First-principles data

tetragonal Cr1 Ga3 Ir4 (P4/mmm) by r²SCAN => N(EF) with SOC 0.23 per eV per atom
monoclinic S1 Se2 Te1 Y4 (P2/m) by r²SCAN => N(EF) with SOC 0.34 per eV per atom
ZrPtH (P4/nmm) by r²SCAN => N(EF) with SOC 0.30 per eV per atom, cohesive energy with SOC 5.25 eV/atom
tetragonal Au1 Cu2 Pd1 (P4/mmm) by r²SCAN => N(EF) with SOC 0.26 per eV per atom